The (11-20) surface of MoRu7 (P-6m2) (5.4 Å film) was studied in PBEsol, where its work function φ equals 4.53 eV.

The (010) surface of Sr3In4Ga2 (C2/m) (thickness t = 4.9 Å) was studied in PBEsol, where its work function φ equals 3.35 eV.

Within HSE06, the (100) surface of LaRhPdSi2 (I-4m2) (6.2 Å film) is found to have a work function φ of 3.75 eV.

The (010) surface of Sc6SbSe5 (C2/m) (thickness t = 11.6 Å) was studied in PBEsol, where its work function φ equals 3.19 eV.

The (0001) surface of Ba4Au3 (R-3m) (thickness t = 9.1 Å) was studied in r2SCAN, where its work function φ equals 2.19 eV.

The (11-20) surface of Cu6InSn (P-6m2) (thickness t = 8.1 Å) was studied in PBEsol, where its work function φ equals 4.44 eV.

Within r2SCAN+SOC, the (101) surface of Ta2Nb2Ru (I4/mmm) (thickness t = 9.4 Å) is found to have a work function φ of 3.44 eV.

The (010) surface of GeSiCSn (Pmm2) (thickness t = 13.2 Å) was studied in BEEF-vdW, where its work function φ equals 4.42 eV.